Task: estimate the rMS-RPBEl result for a W$_{\mathrm{Mo}}^{0}$ center (next to 2 Ta and 6 W) in TaW$_{5}$Mo$_{6}$ in Immm, #71 (24-atom cell, from the pure elements) (remark: doubtful: it includes the strain energy of another functional's geometry).
Answer: formation energy E$_{f}$ 0.07 eV

Task: estimate the DFT-LDA result for a Nb$_{\mathrm{Ti}}$ center in TiGaAl in I4$_{1}$/amd, #141 (1 in 8) (remark: doubtful: it includes the strain energy of another functional's geometry).
Answer: ΔE$_{sub}$ 0.38 eV

Task: estimate the r2SCAN+rVV10 result for SrTeO$_{4}$ in P2/c, #13.
Answer: theoretical E$_{g}$ 2.62 eV

Q: What does evGW@r2SCAN give for CsNaCdO$_{2}$ in C2/c, #15?
A: The theoretical E$_{g}$ is 3.48 eV.

Q: What does hybrid DFT (HSE06) give for the KAgC$_{2}$(110) surface in P4/mmm, #123 (14.9 Å film)?
A: The theoretical E$_{g}$ is 3.43 eV.

Q: What does TM give for an Au$_{\mathrm{La}}^{0}$ center in La$_{2}$PtAu$_{3}$Al$_{4}$ in P$\bar{4}$m2, #115 (30-atom cell)?
A: The electronic density of states near the Fermi level (within about 0.4 eV) is 0.517 states/eV per atom.

Task: estimate the MS-B86bl result for the MoPd$_{5}$(010) surface in Cmmm, #65 (11.6 Å film) (remark: doubtful: it includes the strain energy of another functional's geometry).
Answer: E$_{surf}$ 1.45 J m⁻²

Task: estimate the MS1 result for Hf$_{3}$Zr$_{3}$GaBi$_{2}$ in P$\bar{6}$2m, #189.
Answer: theoretical E$_{g}$ 0.00 eV

Q: What does hybrid DFT (HSE06) give for Nb4CrN5 in I4/m?
A: The electronic density of states near the Fermi level (within about 0.2 eV) is 0.314 states/eV per atom, the spin polarization near the Fermi level is 14.48 % and the largest on-site spin moment is 2.561 μ_B.

Task: estimate the LAK result for LiGeBiTe3 in P3m1.
Answer: m$_{h}$* (harmonic average over directions) 0.373 m_e

Q: What does DFT (r2SCAN) give for Mo4ReS9Te in Cm, no. 8 (remark: doubtful: it includes the strain energy of another functional's geometry)?
A: The ΔH$_{f}$ is -0.79 eV per atom.

Task: estimate the DFT (r2SCAN) result for the (010) surface of TaSiC2 in Cm (6.5 Å film) (remark: doubtful).
Answer: work function 4.01 eV

Task: estimate the DFT (PBEsol) result for a V$_{\mathrm{Zn}}^{0}$ center in Mg$_{2}$ZnO$_{3}$ in Ama2, #40 (24-atom cell) (remark: doubtful).
Answer: net spin magnetic moment per cell 0.229 μ_B and largest on-site spin moment 0.292 μ_B

Task: estimate the DFT (PBEsol) result for the TiRu$_{3}$Al$_{2}$(11$\bar{2}$0) surface in P$\bar{3}$m1, #164 (8.5 Å film).
Answer: E$_{surf}$ 2.58 J m⁻²

Task: estimate the DFT (r2SCAN) result for a Cd$_{\mathrm{Ga}}$ center (6-fold site) in Ga$_{2}$GeO$_{5}$ in Pnnm, #58 (1 in 8).
Answer: a-axis length 8.169 Å, b lattice parameter 8.368 Å, lattice parameter c 5.916 Å, average bond length at the dopant site (6 nearest neighbors) 2.201 Å and relative variation of the volume per atom 2.872 %

Q: What does hybrid DFT (HSE06) give for P substituting for Se in rock-salt SnSe in Fm-3m (1 in 16) (remark: doubtful: it includes the strain energy of another functional's geometry)?
A: The ΔE$_{sub}$ is 1.23 eV.

Q: What does rVV10 give for CrGaSe$_{3}$ in P2$_{1}$/m, #11?
A: The average electron effective mass is 0.50 m_e.

Task: estimate the DFT (PBEsol) result for Cu substituting for Co in Sr2CoGe2O7 in P-421m (1 in 4).
Answer: ΔE$_{sub}$ 0.21 eV

Task: estimate the hybrid DFT (HSE06) result for the Li$_{2}$IrSi$_{3}$(10$\bar{1}$0) surface in P6$_{3}$/mmc, #194 (4.3 Å film).
Answer: work function 4.18 eV

Q: What does DFT (r2SCAN) give for the orthorhombic NiGe(010) surface in Pnma, #62 (6.9 Å film)?
A: The E$_{surf}$ is 1.60 J m⁻².

Task: estimate the DFT (r2SCAN) result for TiTa$_{5}$Pt$_{2}$ in P$\bar{4}$m2, #115.
Answer: B$_{0}$ 231 GPa

Task: estimate the DFT (r2SCAN) result for a neutral Te-on-Se antisite in a sheet of W2SeTe3 (36-atom cell) (remark: doubtful).
Answer: work function 4.46 eV

Q: What does hybrid DFT (HSE06) give for the Ni$_{5}$Cu(101) surface in P4/mmm, #123 (9.6 Å film) (remark: doubtful: it includes the strain energy of another functional's geometry)?
A: The E$_{surf}$ is 1.18 J m⁻².

Task: estimate the hybrid DFT (HSE06) result for the CuGaAl(100) surface in P4/nmm, #129 (16.3 Å film) (remark: doubtful: it includes the strain energy of another functional's geometry).
Answer: E$_{surf}$ 1.16 J m⁻²